DFT results

With MACE-MPA-0 (machine-learned potential), we obtain for cubic K2NbBiO6 (potassium niobium bismuth oxide) (space group Fm-3m, no. 225) (remark: without LO-TO splitting) a maximum zone-center phonon frequency (no LO-TO splitting) of 746 cm⁻¹.
With DFT-PBE, we obtain for AlGa3O6 (space group R3) (+3% biaxial strain in the (0001) plane, other dimensions held) (remark: without LO-TO splitting) a maximum zone-center phonon frequency (no LO-TO splitting) of 606 cm⁻¹.
Calculations on a 2D form of WSSe (+1.5% biaxial strain in its plane) with SCAN (remark: without LO-TO splitting) yield a maximum zone-center phonon frequency (no LO-TO splitting) of 418 cm⁻¹.
With PET-OMAD-S (machine-learned potential), we obtain for Re2Zn (space group I4/mmm) (remark: without LO-TO splitting) a maximum zone-center phonon frequency (no LO-TO splitting) of 231 cm⁻¹.
Calculations on MoIrSiGe (space group Pmm2) with PET-OMat-S (machine-learned potential) (remark: without LO-TO splitting) yield a maximum zone-center phonon frequency (no LO-TO splitting) of 337 cm⁻¹.
Calculations on Pb2GeSSe2 (space group Immm) with MACE-MPA-0 (machine-learned potential) (remark: without LO-TO splitting) yield a maximum zone-center phonon frequency (no LO-TO splitting) of 194 cm⁻¹.
With DFT-PBE, we obtain for rhombohedral Ti2Nb3N5 (titanium niobium nitride) (space group R-3m, no. 166) (remark: without LO-TO splitting) a maximum zone-center phonon frequency (no LO-TO splitting) of 550 cm⁻¹.
Calculations on a 2D form of ordered Mg0.5Cd0.5Br2 with DFT (r2SCAN) (remark: without LO-TO splitting) yield a maximum zone-center phonon frequency (no LO-TO splitting) of 278 cm⁻¹.